Simulation summary

| formula | system | method | remark | result |
|---|---|---|---|---|
| amorphous oxide of In and Zn in the atomic ratio 1:2 | O atom (bonded to 1 In and 3 Zn; 2.64 Å from the defect) at an O vacancy with two H 4.1 and 4.2 Å away (charge 0; as two H on metals; the missing O was bonded to 4 In; the metals nearest to the vacant site are In at 2.3 Å, In at 2.6 Å, In at 2.6 Å, In at 2.8 Å and Zn at 3.0 Å) | HSE06 on r2SCAN geometries | such values missed their lab check; a learned potential made the glass; the sign means little, as η is near 1 | ¹⁷O quadrupole coupling constant (C_Q) -1.98 MHz |
| amorphous oxide of Ga and Zn in the atomic ratio 1:5 | O atom (bonded to 1 Ga and 2 Zn; 2.83 Å from the defect) at an O vacancy holding one H (charge -1; as H on metal; the missing O was bonded to 4 Zn; nearest metals Zn at 1.9 Å, Zn at 2.0 Å, Zn at 2.1 Å, Zn at 2.2 Å and Zn at 3.4 Å) | LAK on r2SCAN geometries | such values missed their lab check; a learned potential made the glass; it may ionize in a larger cell; metals trap two of the electrons, and in HSE06 such forms are almost never as stable as charge +1 | ¹⁷O quadrupole coupling constant (C_Q) 4.06 MHz |
| amorphous In-Ga-Zn oxide (In:Ga:Zn = 5:1:3) | O atom (bonded to 1 In and 2 Ga at 1.86 to 2.17 Å), defect-free, quenched sample 6 | DFT-r2SCAN | such values missed their lab check; a learned potential made the glass | ¹⁷O quadrupole coupling constant (C_Q) 6.22 MHz; quadrupolar asymmetry 0.09 |
| amorphous oxide of In and Ga in the atomic ratio 1:1 | O atom (bonded to 1 In and 2 Ga; 3.66 Å from the defect) at interstitial H (charge -1; as H on metal; nearest metals Ga at 1.7 Å, In at 1.9 Å, Ga at 2.9 Å, Ga at 3.0 Å and In at 3.5 Å) | LAK on r2SCAN geometries | such values missed their lab check; a learned potential made the glass; usually not the lowest form at this charge | ¹⁷O quadrupole coupling constant (C_Q) 4.75 MHz |